Q: What does transition-state theory on RPBE with r²SCAN+rVV10's prefactor give for a Zn monomer at a close-packed step on Ir(100) (remark: the same calculation in r2SCAN+rVV10 missed its lab check on barriers)?
A: The rate per path of descending the step by a hop (25 °C) is 1.8 s⁻¹, the rate per path of descending the step by a hop (100 °C) is 570 s⁻¹, the rate per path of descending the step by a hop (250 °C) is 400000 s⁻¹ and the rate per path of descending the step by a hop (400 °C) is 1.5e+07 s⁻¹.